First-principles data

Al1 Cr1 Ga2 Rh4 in P4/mmm, at 12 GPa
functional: DFT-r2SCAN
electronic density of states near the Fermi level (within about 0.4 eV): 0.436 states/eV per atom
max. atomic spin moment m_s: 3.001 μ_B

S7 Te1 W3 Zr1 in P3m1, +0.8% biaxial strain in the (0001) plane
functional: r²SCAN+D3(BJ)
electronic density of states near the Fermi level (within about 0.4 eV): 0.162 states/eV per atom
E_strained − E_unstrained: 1.914 meV per atom
mean in-plane stress σ_∥ (positive = tensile): 1.977 GPa

ordered W₀.₇₅Mo₀.₂₅SeTe in Pm, -1.5% biaxial strain in the (001) plane
functional: r²SCAN+D3(BJ)
electronic density of states near the Fermi level (within about 0.4 eV): 0.243 states/eV per atom
E_strained − E_unstrained: 6.843 meV per atom
mean in-plane stress σ_∥ (positive = tensile): -3.058 GPa

Ni4 Si6 Y1 in I4̄2m
functional: MS0
electronic density of states near the Fermi level (within about 0.4 eV): 0.367 states/eV per atom

Hf1 S1 Se2 Ta1 Te1 in Pm, +1.2% biaxial strain in the (001) plane
functional: HSE12
electronic density of states near the Fermi level (within about 0.4 eV): 0.345 states/eV per atom

Ir1 La8 Ru1 Zn6 in Cmmm, at 2 GPa
functional: DFT-r2SCAN
electronic density of states near the Fermi level (within about 0.4 eV): 0.698 states/eV per atom

Nb1 S4 Se4 W3 in Imm2
functional: HSE06+D3(BJ)
electronic density of states near the Fermi level (within about 0.4 eV): 0.229 states/eV per atom

ordered Hf₀.₅Ti₀.₅SeTe in P3m1
functional: rev-vdW-DF2
remark: doubtful: the average over energy may be far from the value at the Fermi level itself, and can even change the other way
electronic density of states near the Fermi level (within about 0.4 eV): 0.419 states/eV per atom